Calculated properties

## NiCuAl (P3m1)
EAM (force field) results
remark: doubtful: it relaxed to a cell whose proportions differ from the given one's by over 8%
Voigt–Reuss–Hill shear modulus: 24.65 GPa
E_Hill: 65.87 GPa
elastic stiffness c11: 109.5 GPa
elastic stiffness c12: 48.81 GPa
elastic stiffness c13: 38.94 GPa
elastic stiffness c33: 131.0 GPa

## MnFe6 (C2/m)
MEAM (force field) results
Voigt–Reuss–Hill shear modulus: 82.21 GPa
E_Hill: 211.5 GPa
Poisson's ratio (Hill): 0.286
polycrystalline longitudinal sound velocity: 5.924 km/s
S-wave velocity of the polycrystalline material: 3.240 km/s
Debye temperature derived from elastic moduli: 472.3 K

## CoCuSbAs (P3m1)
MACE-MPA-0 (machine-learned potential) results
Voigt–Reuss–Hill shear modulus: 34.23 GPa
E_Hill: 92.39 GPa
elastic stiffness c11: 163.1 GPa
elastic stiffness c12: 86.45 GPa
elastic stiffness c13: 65.23 GPa
elastic stiffness c33: 161.2 GPa

## PtNiGeSi (P2_1/m)
PET-OMat-S (machine-learned potential) results
Voigt–Reuss–Hill shear modulus: 57.03 GPa
E_Hill: 150.9 GPa

## ordered In0.5Al0.125Ga0.375P0.5As0.5 (P1)
PET-OMat-S (machine-learned potential) results
Voigt–Reuss–Hill shear modulus: 34.24 GPa
E_Hill: 86.31 GPa
highest Gamma-point phonon wavenumber of the calculated cell: 386.3 cm^-1
energy relative to the composition-weighted average of InGaPAs and InAlPAs in their I212121 forms: 0.373 meV per atom
Poisson's ratio (Hill): 0.261
Vickers hardness (empirical model): 5.170 GPa

## TiCoNiAl (P4mm)
MACE-MPA-0 (machine-learned potential) results
Voigt–Reuss–Hill shear modulus: 63.82 GPa
E_Hill: 169.7 GPa
elastic stiffness c11: 204.6 GPa
elastic stiffness c12: 156.5 GPa
elastic stiffness c13: 130.3 GPa
elastic stiffness c33: 253.5 GPa

## B2PN (P-4m2)
DFT (PBEsol) results
Voigt–Reuss–Hill shear modulus: 215.1 GPa
E_Hill: 492.9 GPa
energy relative to the composition-weighted average of BN and BP in their F-43m forms: 530.8 meV per atom

## PtFeCo6 (Fm-3m)
PET-OMat-S (machine-learned potential) results
Voigt–Reuss–Hill shear modulus: 87.10 GPa
E_Hill: 225.2 GPa
elastic stiffness c11: 246.9 GPa
elastic stiffness c12: 148.3 GPa
elastic stiffness c44: 127.5 GPa
highest Gamma-point phonon wavenumber of the calculated cell: 265.2 cm^-1

## ordered Sn0.25Si0.5Ge0.25O2 (P1)
rigid-ion Morse (force field) results
Voigt–Reuss–Hill shear modulus: 18.64 GPa
E_Hill: 16.38 GPa
highest Gamma-point phonon wavenumber of the calculated cell: 1062 cm^-1
Poisson's ratio (Hill): -0.561
polycrystalline longitudinal sound velocity: 2.965 km/s
S-wave velocity of the polycrystalline material: 2.445 km/s

## CsRbZrF6 (P3m1)
DFT (PBEsol) results
Voigt–Reuss–Hill shear modulus: 11.08 GPa
E_Hill: 28.71 GPa
highest Gamma-point phonon wavenumber of the calculated cell: 563.8 cm^-1
energy relative to the composition-weighted average of Cs2ZrF6 and Rb2ZrF6 in their P-3m1 forms: 4.471 meV per atom
Poisson's ratio (Hill): 0.296
polycrystalline longitudinal sound velocity: 2.991 km/s

## Cd3ZnS2Te2 (Cmm2)
r2SCAN meta-GGA results
Voigt–Reuss–Hill shear modulus: 17.56 GPa
E_Hill: 47.30 GPa
highest Gamma-point phonon wavenumber of the calculated cell: 257.6 cm^-1
Poisson's ratio (Hill): 0.347
polycrystalline longitudinal sound velocity: 3.764 km/s
S-wave velocity of the polycrystalline material: 1.823 km/s

## In5P3AsSb (R3m)
PET-MAD-S 1.6 (machine-learned potential) results
Voigt–Reuss–Hill shear modulus: 26.02 GPa
E_Hill: 67.89 GPa
elastic stiffness c11: 96.65 GPa
elastic stiffness c12: 40.00 GPa
elastic stiffness c13: 34.83 GPa
elastic stiffness c33: 108.2 GPa

## Sn3Si2Ge (I-4m2)
PET-OMAD-S (machine-learned potential) results
Voigt–Reuss–Hill shear modulus: 25.34 GPa
E_Hill: 66.02 GPa
elastic stiffness c11: 91.96 GPa
elastic stiffness c12: 31.32 GPa
elastic stiffness c13: 43.74 GPa
elastic stiffness c33: 81.06 GPa

## ordered Mg0.25Cd0.25Zn0.5Te (Cm)
MACE-MPA-0 (machine-learned potential) results
Voigt–Reuss–Hill shear modulus: 15.55 GPa
E_Hill: 41.25 GPa
Poisson's ratio (Hill): 0.327
polycrystalline longitudinal sound velocity: 3.493 km/s
S-wave velocity of the polycrystalline material: 1.773 km/s
Debye temperature derived from elastic moduli: 185.1 K

## W4Mo3 (I4/mmm)
DFT (PBEsol) results
Voigt–Reuss–Hill shear modulus: 141.2 GPa
E_Hill: 367.1 GPa
elastic stiffness c11: 520.1 GPa
elastic stiffness c12: 203.1 GPa
elastic stiffness c13: 193.6 GPa
elastic stiffness c33: 526.5 GPa

## Mg3SeO6 (R-3)
MACE-MPA-0+D3(BJ) (machine-learned potential) results
Voigt–Reuss–Hill shear modulus: 76.91 GPa
E_Hill: 195.2 GPa
elastic stiffness c11: 254.2 GPa
elastic stiffness c12: 85.60 GPa
elastic stiffness c13: 88.52 GPa
elastic stiffness c33: 232.7 GPa

## Pd2GeSi (Pmc21)
PET-OMat-S (machine-learned potential) results
Voigt–Reuss–Hill shear modulus: 45.18 GPa
E_Hill: 121.7 GPa

## Hf3Rh3SiGe2 (P-6)
PET-MAD-S 1.6 (machine-learned potential) results
Voigt–Reuss–Hill shear modulus: 82.55 GPa
E_Hill: 211.3 GPa
highest Gamma-point phonon wavenumber of the calculated cell: 372.3 cm^-1
Poisson's ratio (Hill): 0.280
polycrystalline longitudinal sound velocity: 4.804 km/s
S-wave velocity of the polycrystalline material: 2.657 km/s

## HfGeO4 (P2_1/c)
MACE-MPA-0+D3(BJ) (machine-learned potential) results
Voigt–Reuss–Hill shear modulus: 101.0 GPa
E_Hill: 258.2 GPa
highest Gamma-point phonon wavenumber of the calculated cell: 778.0 cm^-1
Poisson's ratio (Hill): 0.278
polycrystalline longitudinal sound velocity: 6.421 km/s
S-wave velocity of the polycrystalline material: 3.560 km/s

## ordered Cd0.25Zn0.75S0.5Se0.5 (P3m1)
Stillinger-Weber (force field) results
Voigt–Reuss–Hill shear modulus: 31.73 GPa
E_Hill: 83.28 GPa
elastic stiffness c11: 118.4 GPa
elastic stiffness c12: 53.41 GPa
elastic stiffness c13: 49.44 GPa
elastic stiffness c33: 123.6 GPa

## GeSnO4 (Pmmm)
DFT (PBEsol) results
Voigt–Reuss–Hill shear modulus: 98.20 GPa
E_Hill: 253.8 GPa

## SnSi5Ge6 (P3m1)
GFN1-xTB (tight binding) results
Voigt–Reuss–Hill shear modulus: 33.92 GPa
E_Hill: 87.95 GPa
elastic stiffness c11: 120.6 GPa
elastic stiffness c12: 50.21 GPa
elastic stiffness c13: 42.71 GPa

## ordered Zn0.375Cd0.625S0.5Se0.25Te0.25 (Cm)
PET-MAD-S 1.6 (machine-learned potential) results
Voigt–Reuss–Hill shear modulus: 19.08 GPa
E_Hill: 51.16 GPa
highest Gamma-point phonon wavenumber of the calculated cell: 289.2 cm^-1
energy relative to the composition-weighted average of Cd4S2SeTe and Zn4S2SeTe in their Pm forms: 7.470 meV per atom
Poisson's ratio (Hill): 0.340
polycrystalline longitudinal sound velocity: 3.906 km/s

## MnFeTa2O8 (Cm)
PET-OMat-S (machine-learned potential) results
Voigt–Reuss–Hill shear modulus: 59.00 GPa
E_Hill: 157.5 GPa
highest Gamma-point phonon wavenumber of the calculated cell: 871.9 cm^-1
energy relative to the composition-weighted average of FeTaO4 and MnTaO4 in their C2/m forms: 4.457 meV per atom
Poisson's ratio (Hill): 0.335
polycrystalline longitudinal sound velocity: 6.141 km/s

## NiCu6 (C2/m)
EAM (force field) results
Voigt–Reuss–Hill shear modulus: 53.36 GPa
E_Hill: 142.7 GPa
Poisson's ratio (Hill): 0.337
polycrystalline longitudinal sound velocity: 4.942 km/s
S-wave velocity of the polycrystalline material: 2.451 km/s
Debye temperature derived from elastic moduli: 360.2 K

## ordered LiTa0.5Nb0.5O3 (R3)
DFT (PBE) results
Voigt–Reuss–Hill shear modulus: 67.52 GPa
E_Hill: 168.5 GPa
energy relative to the composition-weighted average of LiNbO3 and LiTaO3 in their R3c forms: 2.111 meV per atom
Poisson's ratio (Hill): 0.248
polycrystalline longitudinal sound velocity: 5.857 km/s
S-wave velocity of the polycrystalline material: 3.392 km/s

## LaSbO4 (Cmc2_1)
SevenNet-0 (machine-learned potential) results
Voigt–Reuss–Hill shear modulus: 60.50 GPa
E_Hill: 156.2 GPa
highest Gamma-point phonon wavenumber of the calculated cell: 731.9 cm^-1
Poisson's ratio (Hill): 0.291
polycrystalline longitudinal sound velocity: 5.670 km/s
S-wave velocity of the polycrystalline material: 3.077 km/s

## marcasite-type OsP2 (Pnnm)
DFT (PBEsol) results
Voigt–Reuss–Hill shear modulus: 164.4 GPa
E_Hill: 397.6 GPa
Poisson's ratio (Hill): 0.209
polycrystalline longitudinal sound velocity: 6.827 km/s
S-wave velocity of the polycrystalline material: 4.141 km/s
Debye temperature derived from elastic moduli: 557.9 K

## FeRu2Co3Ni6 (Cm)
MACE-MPA-0 (machine-learned potential) results
Voigt–Reuss–Hill shear modulus: 98.51 GPa
E_Hill: 254.3 GPa
highest Gamma-point phonon wavenumber of the calculated cell: 236.9 cm^-1
energy relative to the composition-weighted average of FeCoNi2 and RuCoNi2 in their R3m forms: -6.793 meV per atom
Poisson's ratio (Hill): 0.290
polycrystalline longitudinal sound velocity: 5.966 km/s

## YAl3N4 (Cmmm)
PET-OMat-S (machine-learned potential) results
Voigt–Reuss–Hill shear modulus: 134.3 GPa
E_Hill: 329.9 GPa
Poisson's ratio (Hill): 0.228
polycrystalline longitudinal sound velocity: 9.066 km/s
S-wave velocity of the polycrystalline material: 5.380 km/s
Debye temperature derived from elastic moduli: 820.4 K

## Ba2SrPbO (P4/mmm)
DFT (PBE) results
remark: doubtful
Voigt–Reuss–Hill shear modulus: 25.99 GPa
E_Hill: 63.08 GPa
Poisson's ratio (Hill): 0.213
polycrystalline longitudinal sound velocity: 3.416 km/s
S-wave velocity of the polycrystalline material: 2.062 km/s
Debye temperature derived from elastic moduli: 214.2 K

## In3GaSb4 (P-43m)
DFT (PBE) results
Voigt–Reuss–Hill shear modulus: 20.03 GPa
E_Hill: 51.17 GPa
highest Gamma-point phonon wavenumber of the calculated cell: 182.5 cm^-1
energy relative to the composition-weighted average of InSb and GaSb in their F-43m forms: 10.35 meV per atom
Poisson's ratio (Hill): 0.277
Vickers hardness (empirical model): 3.024 GPa